[ωB97X-D3(BJ)] an intermediate of the gas-phase ligand exchange YCp3 + AlH3 → YHCp2 + AlH2Cp, singlet, with both the old and the new bonds: Y-C distance (bond that the reaction breaks) = 2.64 Å, Y-C Mayer bond order (bond that the reaction breaks) = 0.66, Al-H distance (bond that the reaction breaks) = 1.64 Å, Al-H Mayer bond order (bond that the reaction breaks) = 0.54, Y-H distance (bond that the reaction forms) = 2.10 Å, Y-H Mayer bond order (bond that the reaction forms) = 0.40
[ωB97X-D3(BJ)] gaseous Y(iPr)Cl2, name: dichloro(isopropyl)yttrium: Y-C distance (center to ligand) = 2.263 Å, Y-Cl distance (center to ligand) = 2.462 Å, smallest C-Y-Cl angle = 116 degrees, largest C-Y-Cl angle = 117 degrees, Cl-Y-Cl angle = 121 degrees